Calculated properties

intermediate in the aqueous cleavage of the Si-N bond of Si(OH)3-N(SiH3)2 (a cluster model of silicon nitride) by NH3, 3 further explicit waters, etchant at 1 mol/L, associative path; at this point: adduct
functional: B3LYP-D4/C-PCM
interatomic distance r(Si-N) for the bond to the departing group: 2.136 angstrom

reactant complex of the gas-phase reaction Si(CH3)2(N(CH3)2)2 + C6H5OH → Si(CH3)2(OC6H5)(N(CH3)2) + HN(CH3)2, singlet; second reactant: a molecular model of a phenolic hydroxyl; surface modeled: an oxidised carbon mask, or a resist
functional: ωB97X-D3(BJ)
length of the Si–N bond that is cleaved in the reaction: 1.77 angstrom
Si-N Mayer bond order (bond broken by the reaction): 0.92
length of the H–O bond that is cleaved in the reaction: 0.99 angstrom
H-O Mayer bond order (bond broken by the reaction): 0.90
silicon–oxygen distance for the bond that the reaction forms: 3.58 angstrom
Si–O Mayer BO (bond made in the reaction): 0.04

reactant complex of the gas-phase reaction Si(CH3)3(NHSi(CH3)3) + Si(OH)3(Si(OH)3) → Si(CH3)3(Si(OH)3) + Si(CH3)3(NHSi(OH)3), singlet; second reactant: a molecular model of an oxygen vacancy, which is an Si-Si bond; surface modeled: silica
functional: ωB97X-D3(BJ)
silicon–nitrogen distance for the bond that the reaction forms: 4.01 angstrom
Si–N Mayer BO (bond made in the reaction): 0.00

second transition state in the aqueous cleavage of the Si-N bond of SiH3-NHSiH3 (a cluster model of hydrogen-rich nitride or polysilazane) by OH⁻, 3 further explicit waters, etchant at 1 mol/L, associative path; at this point: Si-N breaks and H transfer
functional: B3LYP-D4/C-PCM
interatomic distance r(Si-N) for the bond to the departing group: 2.028 angstrom
unsigned wavenumber of the imaginary mode: 1029 1/cm

reactant complex of the gas-phase reaction Si(CH3)3(NHSi(CH3)3) + SiF(OH)(OSiH3)2 → Si(CH3)3(OSiF(OSiH3)2) + Si(CH3)3(NH2), singlet; second reactant: a molecular model of a silanol beside a fluoride; surface modeled: silica
functional: ωB97X-D3(BJ)
length of the Si–N bond that is cleaved in the reaction: 1.76 angstrom
Si-N Mayer bond order (bond broken by the reaction): 0.97
length of the H–O bond that is cleaved in the reaction: 0.99 angstrom
H-O Mayer bond order (bond broken by the reaction): 0.85
silicon–oxygen distance for the bond that the reaction forms: 3.55 angstrom
Si–O Mayer BO (bond made in the reaction): 0.03

the second intermediate in the aqueous cleavage of the Si-N bond of Si(OPO(OH)2)(OH)2-NHSiH3 (a cluster model of nitride in phosphoric acid) by water (helped by H3PO4), 3 further explicit waters, etchant at 1 mol/L, associative path; at this point: adduct
functional: B3LYP-D4/C-PCM
interatomic distance r(Si-N) for the bond to the departing group: 2.027 angstrom

third transition state in the aqueous cleavage of the Si-N bond of Si(OH)3-N(SiH3)2 (a cluster model of silicon nitride) by HF with H3PO4, 3 further explicit waters, etchant at 1 mol/L, its parts already together, associative path; at this point: H transfer
functional: B3LYP-D4/C-PCM
interatomic distance r(Si-N) for the bond to the departing group: 1.814 angstrom
unsigned wavenumber of the imaginary mode: 1008 1/cm

the fourth intermediate in the aqueous cleavage of the Si-N bond of SiF3-NHSiH3 (a cluster model of silicon nitride) by water (helped by H2SO4), 3 further explicit waters, etchant at 1 mol/L, its parts already together, associative path; at this point: adduct
functional: B3LYP-D4/C-PCM
interatomic distance r(Si-N) for the bond to the departing group: 1.964 angstrom

transition state of the gas-phase reaction Si(CH3)3(NHSi(CH3)3) + SiF(OSiH3)3 → SiF(CH3)3 + Si(CH3)3(NHSi(OSiH3)3), singlet path; second reactant: a molecular model of a fluoride; surface modeled: silica
functional: ωB97X-D3(BJ)
length of the breaking Si–N bond: 1.96 angstrom
Mayer bond order of the breaking Si–N bond: 0.67
length of the breaking Si–F bond: 2.26 angstrom
Mayer bond order of the breaking Si–F bond: 0.23
bond-forming Si···F distance: 1.87 angstrom
Mayer bond order between the bond-forming Si and F atoms: 0.58

first intermediate in the aqueous cleavage of the Si-N bond of Si(NHSiH3)2(NH2)-NHSiH3 (a cluster model of silicon nitride) by water, 3 further explicit waters, in pure water, associative path; at this point: adduct
functional: B3LYP-D4/C-PCM
interatomic distance r(Si-N) for the bond to the departing group: 1.768 angstrom
length of the new Si-O bond: 1.751 angstrom
angle between the newly bound group and the leaving group at the reaction center: 94 deg

second saddle point along the path for aqueous-phase Si–N cleavage by NH2O⁻ in a SiF3–NHSiH3 cluster representing silicon nitride, 3 further explicit waters, etchant at 1 mol/L, associative path; at this point: Si-O forms and Si-N breaks
functional: B3LYP-D4/C-PCM
interatomic distance r(Si-N) for the bond to the departing group: 1.732 angstrom
unsigned wavenumber of the imaginary mode: 219 1/cm
d(Si–O) of the forming bond: 2.184 angstrom
∠(incoming group···central atom–leaving group): 154 deg

TS3 for H3PO4-assisted Si–N hydrolysis of Si(OH)3-NH2 (Si3N4 cluster model) in water, 3 further explicit waters, etchant at 1 mol/L, associative path; at this point: Si-N breaks
functional: B3LYP-D4/C-PCM
interatomic distance r(Si-N) for the bond to the departing group: 2.507 angstrom
unsigned wavenumber of the imaginary mode: 112 1/cm

second intermediate in the aqueous cleavage of the Si-N bond of Si(OSiH3)(NH2)2-NHSiH3 (a cluster model of silicon oxynitride) by F⁻, 3 further explicit waters, etchant at 1 mol/L, associative path; at this point: adduct
functional: B3LYP-D4/C-PCM
interatomic distance r(Si-N) for the bond to the departing group: 2.007 angstrom
length of the new Si-F bond: 1.728 angstrom
angle between the newly bound group and the leaving group at the reaction center: 179 deg

second transition state in the aqueous cleavage of the Si-N bond of SiF2-NH in the ring SiF2NH(SiH2NH)2 (a cluster model of silicon nitride) by HF, 3 further explicit waters, etchant at 1 mol/L, associative path; at this point: 2 H transfers
functional: B3LYP-D4/C-PCM
interatomic distance r(Si-N) for the bond to the departing group: 1.765 angstrom
unsigned wavenumber of the imaginary mode: 521 1/cm

gas-phase reaction Si(CH3)3(N(CH3)2) + SiF(OSiH3)3 → SiF(CH3)3 + Si(OSiH3)3(N(CH3)2), second reactant: a molecular model of a fluoride; surface modeled: silica
functional: ωB97X-D3(BJ)
bond length r(Si–N) (reactant 1, reacting bond): 1.74 angstrom
Si–N Mayer bond order in the first reactant (reacting bond): 1.07
Si partial charge in the first reactant (Hirshfeld scheme): 0.41 e
length of the reacting Si–F bond in the second reactant: 1.58 angstrom
Si–F Mayer bond order in the second reactant (reacting bond): 1.22
Si Hirshfeld charge (reaction site, second reactant): 0.63 e

the transition state of the gas-phase reaction Ru(cyclo[CHCHCHCHN])(EtCp) + SiH(NH2)3 → RuH(EtCp) + Si(NH2)3(cyclo[NCHCHCHCH]), singlet path; second reactant: a molecular model of a hydride on nitride; surface modeled: silicon nitride
functional: ωB97X-D3(BJ)
remark: another of the model's groups binds in the highest saddle, which may lie too low
bond-forming Si···N distance: 1.93 angstrom
Mayer bond order between the bond-forming Si and N atoms: 0.71

TS3 of the aqueous Si(OH)3-NHSiF3 + HF reaction (Si–N cleavage, cluster model of SiN_x), 3 further explicit waters, etchant at 1 mol/L, associative path; at this point: Si-N breaks
functional: B3LYP-D4/C-PCM
interatomic distance r(Si-N) for the bond to the departing group: 2.294 angstrom
unsigned wavenumber of the imaginary mode: 102 1/cm

the third transition state in the aqueous cleavage of the Si-N bond of Si(OSi(OH)3)(OH)2-NHSiH3 (a cluster model of nitride with silica on it) by F⁻, 3 further explicit waters, etchant at 1 mol/L, associative path; at this point: Si-N breaks
functional: B3LYP-D4/C-PCM
interatomic distance r(Si-N) for the bond to the departing group: 2.417 angstrom
unsigned wavenumber of the imaginary mode: 184 1/cm

third transition state in the aqueous cleavage of the Si-N bond of Si(OH)3-N(SiH3)2 (a cluster model of silicon nitride) by HO2⁻ (keeping its O-O bond), 3 further explicit waters, etchant at 1 mol/L, associative path; at this point: Si-N breaks
functional: B3LYP-D4/C-PCM
interatomic distance r(Si-N) for the bond to the departing group: 2.302 angstrom
unsigned wavenumber of the imaginary mode: 112 1/cm

transition state of the gas-phase reaction Si(CH3)3(NHSi(CH3)3) + SiCl(OSiH3)3 → SiCl(CH3)3 + Si(CH3)3(NHSi(OSiH3)3), singlet path; second reactant: a molecular model of a chloride; surface modeled: silica
functional: ωB97X-D3(BJ)
length of the breaking Si–N bond: 2.19 angstrom
Mayer bond order of the breaking Si–N bond: 0.51
length of the breaking Si–Cl bond: 3.07 angstrom
Mayer bond order of the breaking Si–Cl bond: 0.12
bond-forming Si···Cl distance: 2.28 angstrom
Mayer bond order between the bond-forming Si and Cl atoms: 0.75

second saddle point along the path for aqueous-phase Si–N cleavage by HF2⁻ in a Si(NHSiH3)(OH)2–NHSiH3 cluster representing silicon nitride, 3 further explicit waters, etchant at 1 mol/L, associative path; at this point: Si-N breaks
functional: B3LYP-D4/C-PCM
interatomic distance r(Si-N) for the bond to the departing group: 2.547 angstrom
unsigned wavenumber of the imaginary mode: 113 1/cm

second reaction intermediate for Si–N bond cleavage by H3PO4 in the silicon nitride cluster model Si(NH2)2F-NHSiH3 in aqueous solution, 2 further explicit waters, etchant at 1 mol/L, associative path; at this point: adduct
functional: B3LYP-D4/C-PCM
interatomic distance r(Si-N) for the bond to the departing group: 1.710 angstrom
length of the new Si-O bond: 1.663 angstrom
angle between the newly bound group and the leaving group at the reaction center: 123 deg

the third intermediate in the aqueous cleavage of the Si-N bond of Si(NH2)3-NHSiH3 (a cluster model of silicon nitride) by water (helped by H2SO4), 3 further explicit waters, etchant at 1 mol/L, its parts already together, associative path; at this point: adduct
functional: B3LYP-D4/C-PCM
interatomic distance r(Si-N) for the bond to the departing group: 1.710 angstrom
length of the new Si-O bond: 1.639 angstrom
angle between the newly bound group and the leaving group at the reaction center: 125 deg

first intermediate in the aqueous cleavage of the Si-N bond of Si(OSiH3)2(NH2)-NHSiH3 (a cluster model of silicon oxynitride) by F⁻, 3 further explicit waters, etchant at 1 mol/L, associative path; at this point: adduct
functional: B3LYP-D4/C-PCM
interatomic distance r(Si-N) for the bond to the departing group: 1.737 angstrom
length of the new Si-F bond: 1.794 angstrom
angle between the newly bound group and the leaving group at the reaction center: 89 deg

the third transition state in the aqueous cleavage of the Si-N bond of Si(NH2)2(OH)-NH2 (a cluster model of silicon nitride) by F⁻, 3 further explicit waters, etchant at 1 mol/L, associative path; at this point: Si-N breaks and H transfer
functional: B3LYP-D4/C-PCM
interatomic distance r(Si-N) for the bond to the departing group: 2.713 angstrom
unsigned wavenumber of the imaginary mode: 93 1/cm

first intermediate in the aqueous cleavage of the Si-N bond of SiF3-NHSiH3 (a cluster model of silicon nitride) by acetic acid, 3 further explicit waters, etchant at 1 mol/L, associative path; at this point: adduct
functional: B3LYP-D4/C-PCM
interatomic distance r(Si-N) for the bond to the departing group: 1.708 angstrom
length of the new Si-O bond: 1.726 angstrom
angle between the newly bound group and the leaving group at the reaction center: 124 deg

the first transition state in the aqueous cleavage of the Si-N bond of Si(OH)3-N(SiH3)2 (a cluster model of silicon nitride) by NH2O⁻, 3 further explicit waters, etchant at 1 mol/L, associative path; at this point: Si-O forms
functional: B3LYP-D4/C-PCM
interatomic distance r(Si-N) for the bond to the departing group: 1.742 angstrom
unsigned wavenumber of the imaginary mode: 94 1/cm
d(Si–O) of the forming bond: 2.395 angstrom
∠(incoming group···central atom–leaving group): 81 deg

third intermediate in the aqueous cleavage of the Si-N bond of SiF3-N(SiH3)2 (a cluster model of silicon nitride) by H2PO4⁻, 3 further explicit waters, etchant at 1 mol/L, associative path; at this point: adduct
functional: B3LYP-D4/C-PCM
interatomic distance r(Si-N) for the bond to the departing group: 1.805 angstrom

the second intermediate in the aqueous cleavage of the Si-N bond of Si(OH)3-NHSiH3 (a cluster model of silicon nitride) by F⁻ with NH4⁺, 3 further explicit waters, etchant at 1 mol/L, its parts already together, associative path; at this point: adduct
functional: B3LYP-D4/C-PCM
interatomic distance r(Si-N) for the bond to the departing group: 1.989 angstrom
length of the new Si-F bond: 1.707 angstrom
angle between the newly bound group and the leaving group at the reaction center: 177 deg

gaseous Si(NEt2)⁺, singlet, cation of: (diethylamido)silicon
functional: ωB97X-D3(BJ)
silicon–nitrogen distance: 1.655 angstrom

fifth intermediate in the aqueous cleavage of the Si-N bond of Si(NH2)F2-N(SiH3)2 (a cluster model of silicon nitride) by water (helped by H3PO4), 3 further explicit waters, etchant at 1 mol/L, associative path; at this point: adduct
functional: B3LYP-D4/C-PCM
interatomic distance r(Si-N) for the bond to the departing group: 1.942 angstrom
length of the new Si-O bond: 1.614 angstrom
angle between the newly bound group and the leaving group at the reaction center: 97 deg

second transition state in the aqueous cleavage of the Si-N bond of Si(NH2)2F-NHSiH3 (a cluster model of silicon nitride) by H3PO4 with H3O⁺, 3 further explicit waters, etchant at 1 mol/L, its parts already together, associative path; at this point: 3 H transfers
functional: B3LYP-D4/C-PCM
interatomic distance r(Si-N) for the bond to the departing group: 1.735 angstrom
unsigned wavenumber of the imaginary mode: 570 1/cm